Calculated properties

When monoclinic Ca4AlP in P2/c, no. 13 is calculated with r2SCAN, the shear modulus is 15.9 GPa, the elastic modulus is 40.0 GPa, the ν is 0.26, the mass density is 1.80 g/cm3, the bulk modulus under hydrostatic loading is 26.5 GPa and the universal anisotropy is 0.38. We ran r2SCAN on Ti3As in I-4 and found that its shear modulus is 79.2 GPa, its elastic modulus is 200 GPa, its ν is 0.26, its mass density is 5.55 g/cm3, its bulk modulus under hydrostatic loading is 140 GPa and its universal anisotropy is 0.06. When HfMoC2 in R3m is calculated with r2SCAN, the shear modulus is 200 GPa, the elastic modulus is 490 GPa, the ν is 0.22, the mass density is 10.9 g/cm3, the bulk modulus under hydrostatic loading is 293 GPa and the universal anisotropy is 0.10. When hexagonal CaCuBi in P6_3/mmc, no. 194 is calculated with r2SCAN+rVV10, the shear modulus is 34.1 GPa, the elastic modulus is 84.2 GPa, the ν is 0.23, the mass density is 7.10 g/cm3, the bulk modulus under hydrostatic loading is 47.8 GPa and the universal anisotropy is 0.56. We ran r2SCAN on H-type La2Si2O7 in P-1, no. 2 and found that its shear modulus is 45.4 GPa, its elastic modulus is 121 GPa, its ν is 0.34, its mass density is 4.97 g/cm3, its bulk modulus under hydrostatic loading is 123 GPa and its universal anisotropy is 0.69. As measured, La2Si2O7 (type G (pseudo-orthorhombic, P21/n), P21/c) has a density of 4.71 g/cm³ (powder, X-ray density). We ran r2SCAN on cubic TaH2 in Fm-3m, no. 225 and found that its shear modulus is 77.2 GPa, its elastic modulus is 206 GPa, its ν is 0.34, its mass density is 13.2 g/cm3, its bulk modulus under hydrostatic loading is 209 GPa and its universal anisotropy is 0.09. We ran r2SCAN on B19 MoIr in Pmma, no. 51 and found that its shear modulus is 182 GPa, its elastic modulus is 462 GPa, its ν is 0.27, its mass density is 16.2 g/cm3, its bulk modulus under hydrostatic loading is 332 GPa and its universal anisotropy is 0.13. We ran r2SCAN on monoclinic Sr3Cu2In3 in C2/m, no. 12 and found that its shear modulus is 17.8 GPa, its elastic modulus is 45.8 GPa, its ν is 0.29, its mass density is 5.42 g/cm3, its bulk modulus under hydrostatic loading is 35.1 GPa and its universal anisotropy is 2.2. We ran r2SCAN on EuSi2 in I41/amd and found that its shear modulus is 49.5 GPa, its elastic modulus is 119 GPa, its ν is 0.20, its mass density is 5.55 g/cm3, its bulk modulus under hydrostatic loading is 62.5 GPa and its universal anisotropy is 0.39. In the lab, it shows a density of 5.46 g/cm³ (tetragonal). We ran r2SCAN on EuRu2As2 in I4/mmm and found that its shear modulus is 49.6 GPa, its ν is 0.25, its mass density is 8.90 g/cm3, its bulk modulus under hydrostatic loading is 62.7 GPa, its universal anisotropy is 2.3 and its Pugh's ratio B/G is 1.63. When BaLa2CoS5 in I4/mcm is calculated with r2SCAN, the shear modulus is 35.1 GPa, the elastic modulus is 88.8 GPa, the ν is 0.26, the mass density is 4.86 g/cm3, the bulk modulus under hydrostatic loading is 62.8 GPa and the universal anisotropy is 0.05. We ran r2SCAN+rVV10 on triclinic C12H22CoN4O6 in P-1, no. 2 and found that its shear modulus is 8.7 GPa, its elastic modulus is 22.5 GPa, its ν is 0.29, its mass density is 1.67 g/cm3, its bulk modulus under hydrostatic loading is 17.4 GPa and its universal anisotropy is 2.6.